Computed values

CaSi (Cmcm) (0.2 at.% Ca-rich) was studied in PBEsol + dilute-defect thermodynamics (remark: the same calculation in r2SCAN missed its lab check on diffusion in compounds), where its effective activation energy of Ca vacancy diffusion along the c axis at 300 °C (formation + migration) equals 4.04 eV, its effective activation energy of Si vacancy diffusion along the c axis at 300 °C (formation + migration) equals 0.81 eV, its apparent c-axis diffusion activation energy at 300 °C, Ca antisite–vacancy complex mechanism, formation plus migration equals 1.68 eV, its effective activation energy for divacancy-mediated diffusion along the c axis at 300 °C (formation + migration) equals 3.62 eV and its c-axis effective activation energy for diffusion mediated by Ca interstitials at 300 °C, E_f + Em equals 3.35 eV.